{"compound": "kyawthuite (BiSbO4)", "space_group": "C2/c, monoclinic", "system": "(11-1) face", "method": "r²SCAN+rVV10", "specific surface energy [J m⁻²]": 1.1}
{"compound": "Hf2TiO6", "space_group": "P42/mnm, tetragonal", "system": "(110) face", "method": "r²SCAN+rVV10", "specific surface energy [J m⁻²]": 1.2}
{"compound": "Y3SnC", "space_group": "Pm-3m", "system": "(100) surface", "method": "r²SCAN+rVV10", "specific surface energy [J m⁻²]": 1.2}
{"compound": "lithium niobate-type ZnGeO3", "system": "(01-15) face", "method": "r²SCAN", "remark": "may be polar", "specific surface energy [J m⁻²]": 1.6}